DFT results

CsNaLaCl$_{5}$ (C2/c, no. 15)
functional: r2SCAN+rVV10
mean Bader charge (Cs): 0.89 e
mean Bader charge (Na): 0.89 e
mean Bader charge (La): 2.13 e
mean Bader charge (Cl): -0.78 e

Tl$_{4}$MnPu$_{3}$O$_{12}$ (Im$\bar{3}$m, no. 229)
functional: r2SCAN+U
mean Bader charge (Tl): 0.78 e
mean Bader charge (Mn): 1.63 e
mean Bader charge (Pu): 2.68 e
mean Bader charge (O): -1.06 e